Calculated properties

## CuFeF₇ in P1̄
r2SCAN results
maximum atomic magnetic moment μ_max: 2.95 Bohr magnetons
net magnetization: 0.00 T
energy gain of the FM state over the most stable alternative spin configuration: -148 meV per magnetic atom

## half-Heusler LiMgP in F4̄3m
r²SCANh results
volume per atom: 17.8 A^3/atom

## Ni₃Bi₂Se₂ in R3̄m
r2SCAN results
E_f: -0.15 eV/atom

## Ni₂ZrTe₂ in I4̄2d
PBE results
theoretical E_g (direct): 0.37 eV

## Eu₄I₅Br₃ in Pm
r²SCAN+rVV10 results
theoretical density: 6.20 g/cm^3
energy relative to competing phases: 11 meV per atom
atomization energy per atom: 3.82 eV/atom

## SbBr2F in Pnma
r²SCAN+D4 results
volume per atom: 29.0 A^3/atom

## Sc₂TiB₅C in Amm2
r²SCAN+rVV10 results
E_f: -0.92 eV/atom

## galena (lead(II) sulfide)
r²SCANh results
magnetic moment per atom: 0.00 μB/atom

## NaRuSb in P4/nmm, NM calculation
r2SCAN results
shear modulus μ: 27 GPa
Young's modulus (Y): 68 GPa

## K₂Ni₃Te₄ in Fmmm
r2SCAN results
volume per atom: 28.1 A^3/atom

## YPtGa₄ in Cmcm
r2SCAN results
E_f: -0.70 eV/atom

## KLaZr2S6 in C2/m
r2SCAN results
volume per atom: 30.4 A^3/atom

## Al(SeO₃)Br·6H₂O in R3
r2SCAN results
magnetic moment per atom: 0.00 μB/atom

## BaV₂ReO₈ in P3̄m1
r2SCAN results
maximum atomic magnetic moment μ_max: 1.16 Bohr magnetons
net magnetization: 0.00 T
energy gain of the FM state over the most stable alternative spin configuration: -60 meV per magnetic atom

## AgSH (silver hydrosulfide) in Aem2
r2SCAN results
theoretical density: 4.07 g/cm^3
energy relative to competing phases: 4 meV per atom
atomization energy per atom: 2.86 eV/atom

## BaLaAlTiO6 in R3m
r2SCAN results
shear modulus μ: 117 GPa
Young's modulus (Y): 291 GPa

## ThNF (thorium nitride fluoride) in R3̄m
r2SCAN results
E_f: -3.14 eV/atom

## FeVO₃ in R32, double counting: following, kelvin: 600
PBEsol+DMFT at 600 K results
magnetic-ion contribution to the states at the poorer edge of that gap: 0.0 %

## Eu₂RhSi₃ in Pmm2
r2SCAN results
volume per atom: 21.3 A^3/atom

## Fe2Co2Ni in R-3m
r2SCAN results
E_f: -0.08 eV/atom

## Be₃BC in R3̄m
r2SCAN results
magnetic moment per atom: 0.00 μB/atom

## NaSnS₂ in R3̄m
r2SCAN results
incompressibility: 47 GPa

## TaRhSn in F4̄3m, start: r²SCAN
GW (G0W0@r²SCAN) results
theoretical band gap: 1.41 eV

## Cs₂TcCl₆ (cesium hexachlorotechnetate) in Fm3̄m
r2SCAN results
maximum atomic magnetic moment μ_max: 2.08 Bohr magnetons
net magnetization: 0.00 T
energy gain of the FM state over the most stable alternative spin configuration: -4 meV per magnetic atom

## Ta₂O₄IBr in Amm2
r²SCAN+rVV10 results
volume per atom: 18.1 A^3/atom

## La2CuGaO6 in P21/c
r2SCAN results
magnetic moment per atom: 0.00 μB/atom

## Ba₄Fe₄O₁₁ in Amm2
r²SCAN+U results
volume per atom: 14.2 A^3/atom

## NbCoC in Pnma
r2SCAN results
magnetic moment per atom: 0.00 μB/atom

## MoReAlGe3 in P4/nmm
PBE results
volume per atom: 15.0 A^3/atom

## Cs₃CoFeO₅ in Pc
r²SCAN+rVV10 results
E_f: -1.61 eV/atom

## Sr₂CrRuO₆ in R3̄, transition: Curie
r²SCAN linear response, Monte Carlo results
Curie temperature from linear-response exchange parameters: 545 K

## Cs₅Na₄Ce₃F₁₈ in P2₁
r²SCAN+U results
theoretical density: 4.36 g/cm^3
energy relative to competing phases: 29 meV per atom